Simulation summary

Formula  Case  Theory  Remark  Preferred charge state for a Fermi level at the valence band top of amorphous InGa$_{3}$Zn$_{2}$O$_{8}$ [e]  Stable charge state with the Fermi level at the conduction band minimum of a-InGa$_{3}$Zn$_{2}$O$_{8}$ [e]
molybdenum substituting for aluminum near the interface of amorphous Al$_{2}$O$_{3}$ on amorphous InGa$_{3}$Zn$_{2}$O$_{8}$  0.0 Å into the amorphous InGa3Zn2O8 from interface 1, at a site bonded to 5 O  r²SCAN  one site in one model; shallow levels aren't counted  3  2